First-principles data

## wurtzite Al0.75Sc0.25N with Ti on 18.8% of the cation sites and compensating vacancies on 6.25% of the cation sites, stress-free, one quasi-random Al24Sc12Ti9N48 cell
HSE06 results
remark: the same calculation in r2SCAN+rVV10 missed its lab check
electromechanical coupling kt²: 34.0 %

## (Li, Ta)-codoped w-AlN with Li on 16.7% and Ta on 16.7% of cation sites, stress-free, one quasi-random Al32Li8Ta8N48 cell
HSE06 results
remark: the same calculation in r2SCAN+rVV10 missed its lab check; functionals disagree widely
electromechanical coupling kt²: 28.3 %

## wurtzite ZnO doped with La (4.17% of cation sites), charge-compensated by cation vacancies (2.08% of cation sites), stress-free, one quasi-random Zn45La2O48 cell
PBEsol results
remark: not checked against measurements
electromechanical coupling kt²: 8.0 %

## (Mg, Zr)-codoped w-GaN with Mg on 16.7% and Zr on 16.7% of cation sites, (0001) film at +2% biaxial strain, one quasi-random Ga32Mg8Zr8N48 cell
r²SCAN+rVV10 results
remark: not checked against measurements
electromechanical coupling kt²: 17.8 %

## boron-doped wurtzite Al0.67Sc0.33N (8.33% of cation sites), (0001) film at -1% biaxial strain, one quasi-random Al28Sc16B4N48 cell
LDA results
remark: the same calculation in r2SCAN+rVV10 missed its lab check
electromechanical coupling kt²: 10.5 %

## indium-doped wurtzite GaN (41.7% of cation sites), stress-free, one quasi-random Ga28In20N48 cell
LDA results
remark: not checked against measurements
electromechanical coupling kt²: 2.8 %

## hexagonal wurtzite AlN with a cation-site Ti fraction of 4.17% and an anion-site C fraction of 4.17%, stress-free, one quasi-random Al46Ti2C2N46 cell
r²SCAN+rVV10 results
remark: this method missed its lab check
electromechanical coupling kt²: 7.0 %

## wurtzite ZnO alloyed with Mg at 25% of cation sites, with Mg filling contiguous (0001) planes in turn, stress-free, Zn36Mg12O48 cell
HSE06 results
remark: not checked against measurements
electromechanical coupling kt²: 10.3 %

## (Li, Al)-codoped w-ZnO with Li on 4.17% and Al on 4.17% of cation sites, stress-free, one quasi-random Zn44Li2Al2O48 cell
r2SCAN results
remark: not checked against measurements
electromechanical coupling kt²: 7.9 %

## La-substituted wurtzite AlN (8.33% of all cation sites) with substitution limited to every second c-plane cation layer, stress-free, Al44La4N48 cell
PBEsol results
remark: the same calculation in r2SCAN+rVV10 missed its lab check
electromechanical coupling kt²: 5.4 %

## wurtzite Al0.67Sc0.33N with Mg on 4.17% of the cation sites and Si on 4.17% of the cation sites, stress-free, one quasi-random Al28Sc16Si2Mg2N48 cell
r2SCAN results
remark: the same calculation in r2SCAN+rVV10 missed its lab check
electromechanical coupling kt²: 19.0 %

## (Li, Si)-codoped w-GaN with Li on 2.08% and Si on 4.17% of cation sites, stress-free, one quasi-random Ga45Si2LiN48 cell
LDA results
remark: not checked against measurements
electromechanical coupling kt²: 1.8 %

## scandium-doped wurtzite AlN (33.3% of cation sites), stress-free, one quasi-random Al32Sc16N48 cell
r²SCAN+rVV10 results
remark: this method missed its lab check
electromechanical coupling kt²: 21.0 %

## wurtzite GaN with Sc on 16.7% of the cation sites, stress-free, one quasi-random Ga40Sc8N48 cell
r2SCAN results
remark: not checked against measurements
electromechanical coupling kt²: 3.8 %

## (Zn, Zr)-codoped w-GaN with Zn on 16.7% and Zr on 16.7% of cation sites, (0001) film at +2% biaxial strain, one quasi-random Ga32Zn8Zr8N48 cell
LDA results
remark: not checked against measurements
electromechanical coupling kt²: 14.1 %

## wurtzite AlN with Zn on 8.33% of the cation sites and Zr on 8.33% of the cation sites, (0001) film at 0% biaxial strain, one quasi-random Al40Zn4Zr4N48 cell
LDA results
remark: the same calculation in r2SCAN+rVV10 missed its lab check
electromechanical coupling kt²: 10.1 %